Calculated properties

| Formula | Case | Method | Remark | Classical barrier to electron trapping by the defect in charge state 0, from configuration-coordinate curves [eV] | Eb (Marcus), electron capture, q = 0 [eV] |
|---|---|---|---|---|---|
| monoclinic hafnium oxide | C_O-Sn_Hf complex, O sublattice position coordinated by 4 Hf atoms, mean separation 2.20 Å, total spin magnetization 2 μB (charge state 0), 1 μB (charge state -1), metastable state of the 0 defect | r²SCAN | one charge is never the lowest (negative U); such barriers missed their lab check, and real ones can be far lower | 0.87 | 0.88 |